First-principles data

We ran HSE06 on a complex of a Li atom occupying a Ga lattice site and a Li atom occupying a Ga lattice site in β-gallium(III) oxide (C2/m) (ground-state configuration in each charge state) (remark: not checked against measurements) and found that its transition level above valence band (0/-1) is 2.07 eV, its pressure coefficient of the transition level's height above the valence band (0/-1) is -7 meV/GPa and its pressure coefficient of the transition level's depth below the conduction band (0/-1) is 53 meV/GPa.

When the reaction SiH2OC(CH3)(CHC(CH3)(O))* → acac* + SiH2* on Sc/Si-terminated ScSi(010) (axes c < a < b) (acac: acetylacetonate) is calculated with RPBE//rev-vdW-DF2 (remark: not checked against measurements; the program warned about an electronic state), the reaction energy (each species adsorbed separately) is -0.67 eV.